{"formula": "Bi2RuAlO6", "sg": "R-3m", "case": "on the lattice of Bi2RuFeO6", "xc": "AM05", "density of states within about 0.2 eV of the Fermi level [states/eV per atom]": 0.350, "spin polarisation near the Fermi level [%]": -86.52, "largest spin moment on one atom [μB]": 0.764}
{"formula": "TiSe", "sg": "P63/mmc", "xc": "LDA+SOC", "density of states within about 0.2 eV of the Fermi level [states/eV per atom]": 0.581}
{"formula": "ordered BaSi0.25Ge0.75", "sg": "Cm", "case": "-1.6% axial strain in the [010] direction", "xc": "DFT-r2SCAN", "density of states within about 0.2 eV of the Fermi level [states/eV per atom]": 0.285, "energy relative to the unstrained cell [meV/atom]": 1.591, "uniaxial stress, positive in tension [GPa]": -0.983}
{"formula": "Cu3Se2", "sg": "R32", "xc": "SCAN+rVV10", "density of states within about 0.2 eV of the Fermi level [states/eV per atom]": 0.830}
{"formula": "Ba2Pt3CuSn4", "sg": "P-4m2", "case": "+1.5% axial strain in the [001] direction", "xc": "r2SCAN+SOC", "density of states within about 0.2 eV of the Fermi level [states/eV per atom]": 0.479}
{"formula": "Sc3RuCoGa4", "sg": "P-6", "case": "-2.4% (0001) biaxial strain", "xc": "DFT-r2SCAN", "density of states within about 0.2 eV of the Fermi level [states/eV per atom]": 0.543, "energy relative to the unstrained cell [meV/atom]": 11.35, "mean in-plane stress, positive in tension [GPa]": -4.418}
{"formula": "ordered Ta0.2Nb0.8", "sg": "C2/m", "case": "cell parameters taken from ZrNb4", "xc": "DFT-HSE06", "density of states within about 0.2 eV of the Fermi level [states/eV per atom]": 1.211}
{"formula": "TiTaNbMo6", "sg": "P312", "case": "-0.75% (0001) biaxial strain", "xc": "DFT-PBEsol", "density of states within about 0.2 eV of the Fermi level [states/eV per atom]": 0.675, "energy relative to the unstrained cell [meV/atom]": 1.486, "mean in-plane stress, positive in tension [GPa]": -1.859}